Computed values

compound & space group & case & theory & remark & result \\
\hline
diamond cubic Si & Fd-3m & Pt-Sn pair (Pt(Si)–Sn(Si)), charge 0 & r2SCAN & such values missed their lab check; the ground state's spin is unsure; one k-point can split like atoms by about 0.3 eV; the frozen core may make Si's shifts 10 to 20% too large & initial-state Si 2p core-level shift ΔE_B with respect to the perfect crystal for the atom at 5.1 Å from the defect centre 0.10 eV \\
Si2N2O & Cmc21 & Cu on Si's site, charge -3 & r2SCAN & such values missed their lab check; the frozen core may make Si's shifts 10 to 20% too large & mean initial-state Si 2p binding energy shift of 2 atoms at 2.9 Å from the defect centre, relative to the pristine crystal -2.54 eV; Si 2p binding energy shift from the defect-free crystal in the initial-state approximation, for one atom 3.0 Å from the defect centre (lower value of 2 site types at this distance) -2.61 eV; initial-state ΔE_B(Si 2p) w.r.t. perfect crystal (avg. of 2 atoms at r = 3.0 Å from defect center, higher-valued of 2 site types at this r) -2.52 eV; Si 2p binding energy shift from the defect-free crystal in the initial-state approximation, for one atom 3.1 Å from the defect centre (lower value of 2 site types at this distance) -2.74 eV; initial-state Si 2p core-level shift (CLS, binding-energy scale) from pristine bulk for one atom in the shell 3.1 Å from the defect center, higher in value of the shell's 2 site classes -2.52 eV \\
4H-SiC & - & Se substitutional on C (Se(C)), 4H polytype, charge +2, on the C site with 4 Si at 1.89 Å & r2SCAN & such values missed their lab check; the frozen core may make Si's shifts 10 to 20% too large & mean initial-state Si 2p binding energy shift of 3 atoms at 2.2 Å from the defect centre, relative to the pristine crystal 1.29 eV; initial-state Si 2p core-level shift ΔE_B with respect to the perfect crystal for the atom at 2.3 Å from the defect centre 1.37 eV; initial-state Si 2p core-level shift ΔE_B with respect to the perfect crystal for the atom at 3.2 Å from the defect centre 1.00 eV \\
beta-Si₃N₄ & P6₃/m & Ir in an interstitial position (Irᵢ), charge +3 & r2SCAN & such values missed their lab check; the frozen core may make Si's shifts 10 to 20% too large & mean initial-state Si 2p binding energy shift of 6 atoms at 2.8 Å from the defect centre, relative to the pristine crystal 1.91 eV \\